First-principles data

crystal & space group & system & functional & maximum local spin moment [Bohr magnetons] \\
\hline
KMnBiCl$_6$ & P312, no. 149 & FM ordering & HSEsol & 4.570 \\
FeGe$_2$F$_6$ & P-1, no. 2 & -2% biaxial strain parallel to (001) & optPBE-vdW & 3.646 \\